{"formula": "LiMgBN2(100)", "sg": "#119", "case": "3.8 Å thick layer", "xc": "DFT (r2SCAN)", "ionization potential (IP) [eV]": 4.89}
{"formula": "BaAl2Ge2(101)", "sg": "#139", "case": "4.0 Å thick layer", "xc": "DFT (r2SCAN)", "ionization potential (IP) [eV]": 4.24}
{"formula": "SbAlTe3", "sg": "P21/m", "case": "(010) surface, 4.0 Å film", "xc": "DFT (r2SCAN)", "ionization potential (IP) [eV]": 5.65}
{"formula": "ordered AlP0.5Sb0.5(11-20)", "sg": "#160", "case": "4.1 Å thick layer", "xc": "DFT (PBEsol)", "ionization potential (IP) [eV]": 5.54}
{"formula": "Po3Bi2", "sg": "#166", "case": "two-dimensional (2D) nanosheet, 3L", "xc": "PBEsol+D3", "ionization potential (IP) [eV]": 4.67}
{"formula": "CdZn4SSe4(100)", "sg": "#119", "case": "8.0 Å thick layer", "xc": "DFT (r2SCAN)", "ionization potential (IP) [eV]": 5.87}
{"formula": "LiRuO3(001)", "sg": "#62", "case": "10.0 Å thick layer", "xc": "hybrid DFT (HSE06)", "ionization potential (IP) [eV]": 6.24}
{"formula": "SnHfSe3", "sg": "#11", "case": "two-dimensional (2D) nanosheet, thickness 1 layer", "xc": "r²SCAN+rVV10", "ionization potential (IP) [eV]": 5.18}
{"formula": "W2SnS4Se2", "case": "two-dimensional (2D) nanosheet", "xc": "LAK", "remark": "doubtful", "ionization potential (IP) [eV]": 5.71}
{"formula": "VTaO4(010)", "sg": "#14", "case": "7.0 Å thick layer", "xc": "hybrid DFT (HSE06)", "ionization potential (IP) [eV]": 7.10}
{"formula": "PuOF (plutonium oxyfluoride)", "sg": "#129", "case": "(100) surface plane, 7.8 Å thick layer", "xc": "hybrid DFT (HSE06)", "ionization potential (IP) [eV]": 3.15}
{"formula": "ScCuOS(100)", "sg": "#129", "case": "3.6 Å thick layer", "xc": "HISS", "ionization potential (IP) [eV]": 5.55}
{"formula": "PtPS(001)", "sg": "#198", "case": "11.6 Å thick layer", "xc": "DFT (r2SCAN)", "ionization potential (IP) [eV]": 5.43}
{"formula": "CdAlSbS(11-20)", "sg": "#160", "case": "8.5 Å thick layer", "xc": "DFT (r2SCAN)", "ionization potential (IP) [eV]": 5.52}
{"formula": "Ba2CaS3(001)", "sg": "#71", "case": "13.0 Å thick layer", "xc": "sX-LDA", "ionization potential (IP) [eV]": 4.17}
{"formula": "CaIn2Ge2", "sg": "P-3m1", "case": "(11-20) surface, 4.4 Å film", "xc": "DFT (r2SCAN)", "ionization potential (IP) [eV]": 4.45}
{"formula": "PtSe2Br2", "sg": "#12", "case": "two-dimensional (2D) nanosheet, 3L", "xc": "HSE06+D3", "ionization potential (IP) [eV]": 6.46}
{"formula": "SrTeF6(010)", "sg": "#12", "case": "9.5 Å thick layer", "xc": "hybrid DFT (HSE06)", "ionization potential (IP) [eV]": 7.15}
{"formula": "K2MgSnTe4(100)", "sg": "#121", "case": "8.6 Å thick layer", "xc": "PBEsol+D3(BJ)", "ionization potential (IP) [eV]": 5.61}
{"formula": "BaSi2", "case": "(010) film, about 8 Å thick", "xc": "SCAN+rVV10", "ionization potential (IP) [eV]": 3.58}
{"formula": "CaNbO4(110)", "sg": "#2", "case": "11.2 Å thick layer", "xc": "DFT (r2SCAN)", "ionization potential (IP) [eV]": 6.21}
{"formula": "CaAgBi(10-10)", "sg": "#186", "case": "4.2 Å thick layer", "xc": "r²SCAN+D4", "ionization potential (IP) [eV]": 4.17}
{"formula": "K2LaO6At(110)", "sg": "#225", "case": "9.2 Å thick layer", "xc": "TASK", "ionization potential (IP) [eV]": 5.52}
{"formula": "Sc3GaN4", "sg": "C2/m", "case": "(010) surface, 7.8 Å film", "xc": "optB88-vdW", "ionization potential (IP) [eV]": 3.53}